[hybrid DFT (HSE06)] O-site N near the a-HfO2/a-InGaZn4O7 interface, d = 4.0 Å from interface 2 into a-InGaZn4O7, first shell 1 Ga / 2 Zn (remark: one site in one model; shallow levels aren't counted; includes a wider rearrangement of the stack; a more oxidized form may be more stable): stable charge state at the VBM of amorphous InGaZn4O7 = 5 e, equilibrium defect charge in the n-type limit, EF = EC of amorphous InGaZn4O7 = -1 e